First-principles data

1. Ba2PbTiO6 (#99): DFT-r2SCAN electron density-of-states effective mass 0.45 m₀, hole DOS mass 3.27 m₀, smallest vertical gap to the next band up among states near the conduction band edge 2.47 eV, effective electron mass mn* in the direction of lowest mass 0.39 m₀, effective electron mass mn* in the direction of largest mass 0.63 m₀, energy separation between the CBM and the opposite-spin conduction band edge 0.00 eV
2. LaCrS3 (#62): DFT-r2SCAN electron density-of-states effective mass 1.46 m₀, hole DOS mass 1.82 m₀, smallest vertical gap to the next band up among states near the conduction band edge 0.41 eV, effective electron mass mn* in the direction of lowest mass 0.62 m₀, effective electron mass mn* in the direction of largest mass 32.5 m₀, energy separation between the CBM and the opposite-spin conduction band edge 0.00 eV
3. Mg2GeS4 (Imma): r2SCAN+rVV10 electron density-of-states effective mass 0.47 m₀, hole DOS mass 3.39 m₀, smallest vertical gap to the next band up among states near the conduction band edge 0.14 eV, effective electron mass mn* in the direction of lowest mass 0.32 m₀, effective electron mass mn* in the direction of largest mass 0.67 m₀, energy separation between the CBM and the opposite-spin conduction band edge 0.00 eV
4. Li2SiS3 (#36): DFT-r2SCAN electron density-of-states effective mass 1.63 m₀, hole DOS mass 2.74 m₀, smallest vertical gap to the next band up among states near the conduction band edge 0.25 eV, effective electron mass mn* in the direction of lowest mass 0.51 m₀, effective electron mass mn* in the direction of largest mass 0.87 m₀, energy separation between the CBM and the opposite-spin conduction band edge 0.00 eV
5. SrI2 (#136): a calculation of effective masses (r2SCAN on HSE06's structure, without spin-orbit coupling) electron density-of-states effective mass 0.69 m₀, hole DOS mass 1.63 m₀, mean hole effective mass mh* 1.71 m₀, smallest vertical gap to the next band up among states near the conduction band edge 0.24 eV, effective electron mass mn* in the direction of lowest mass 0.40 m₀, effective electron mass mn* in the direction of largest mass 0.96 m₀
6. Mg4HfN4 (#215): DFT-r2SCAN electron density-of-states effective mass 0.45 m₀, hole DOS mass 3.59 m₀, smallest vertical gap to the next band up among states near the conduction band edge 0.36 eV, effective electron mass mn* in the direction of lowest mass 0.49 m₀, effective electron mass mn* in the direction of largest mass 0.49 m₀, energy separation between the CBM and the opposite-spin conduction band edge 0.00 eV
7. Hf3TeSe5 (#157): r2SCAN+rVV10, without spin-orbit coupling, at 300 K electron density-of-states effective mass 1.74 m₀, hole DOS mass 0.92 m₀
8. Ra3Sn2O5S2 (#139): r2SCAN+rVV10 electron density-of-states effective mass 0.23 m₀, hole DOS mass 4.97 m₀, smallest vertical gap to the next band up among states near the conduction band edge 2.08 eV, effective electron mass mn* in the direction of lowest mass 0.17 m₀, effective electron mass mn* in the direction of largest mass 0.29 m₀, energy separation between the CBM and the opposite-spin conduction band edge 0.00 eV
9. ordered ZnSn0.5Si0.5N2 (#7): DFT-r2SCAN electron density-of-states effective mass 0.22 m₀, hole DOS mass 1.14 m₀, smallest vertical gap to the next band up among states near the conduction band edge 2.20 eV, effective electron mass mn* in the direction of lowest mass 0.22 m₀, effective electron mass mn* in the direction of largest mass 0.24 m₀, energy separation between the CBM and the opposite-spin conduction band edge 0.00 eV
10. Mg3(SeO4)2F2 (#14): a calculation of effective masses (r2SCAN on HSE06's structure, without spin-orbit coupling) electron density-of-states effective mass 0.58 m₀, hole DOS mass 14.36 m₀, mean hole effective mass mh* 9.44 m₀, smallest vertical gap to the next band up among states near the conduction band edge 1.09 eV, effective electron mass mn* in the direction of lowest mass 0.56 m₀, effective electron mass mn* in the direction of largest mass 0.65 m₀
11. Zn2InOF5 (P21): r2SCAN+rVV10 electron density-of-states effective mass 0.38 m₀, hole DOS mass 6.65 m₀, smallest vertical gap to the next band up among states near the conduction band edge 2.04 eV, effective electron mass mn* in the direction of lowest mass 0.37 m₀, effective electron mass mn* in the direction of largest mass 0.41 m₀, energy separation between the CBM and the opposite-spin conduction band edge 0.00 eV
12. Si (#74): r2SCAN, without spin-orbit coupling, at 300 K electron density-of-states effective mass 0.77 m₀, hole DOS mass 0.57 m₀
13. TlAgAlF7 (#74): r2SCAN+rVV10 electron density-of-states effective mass 0.68 m₀, hole DOS mass 12.96 m₀, smallest vertical gap to the next band up among states near the conduction band edge 2.06 eV, effective electron mass mn* in the direction of lowest mass 0.64 m₀, effective electron mass mn* in the direction of largest mass 0.80 m₀, energy separation between the CBM and the opposite-spin conduction band edge 0.00 eV
14. LiZnGaO3 (Cmc21): a calculation of effective masses (r2SCAN on HSE06's structure, without spin-orbit coupling) electron density-of-states effective mass 0.34 m₀, hole DOS mass 2.86 m₀, mean hole effective mass mh* 1.29 m₀, smallest vertical gap to the next band up among states near the conduction band edge 2.19 eV, effective electron mass mn* in the direction of lowest mass 0.31 m₀, effective electron mass mn* in the direction of largest mass 0.39 m₀
15. Mg2Hf2(CN2)3N2 (#166): DFT-r2SCAN electron density-of-states effective mass 2.13 m₀, hole DOS mass 2.71 m₀, smallest vertical gap to the next band up among states near the conduction band edge 0.78 eV, effective electron mass mn* in the direction of lowest mass 0.63 m₀, energy separation between the CBM and the opposite-spin conduction band edge 0.00 eV, interband spacing to the next-higher band at the electron band edge 0.99 eV
16. Cd2Hf(CN2)N2 (#164): DFT-r2SCAN electron density-of-states effective mass 0.39 m₀, hole DOS mass 1.97 m₀, smallest vertical gap to the next band up among states near the conduction band edge 1.67 eV, effective electron mass mn* in the direction of lowest mass 0.32 m₀, effective electron mass mn* in the direction of largest mass 0.47 m₀, energy separation between the CBM and the opposite-spin conduction band edge 0.00 eV
17. chalcopyrite CdSiAs2: r2SCAN+rVV10, without spin-orbit coupling, at 300 K electron density-of-states effective mass 0.08 m₀, hole DOS mass 0.31 m₀
18. MnV4S8 (#216): DFT-r2SCAN electron density-of-states effective mass 1.50 m₀, hole DOS mass 3.36 m₀, smallest vertical gap to the next band up among states near the conduction band edge 0.00 eV, effective electron mass mn* in the direction of lowest mass 2.12 m₀, effective electron mass mn* in the direction of largest mass 2.12 m₀, energy separation between the CBM and the opposite-spin conduction band edge 0.10 eV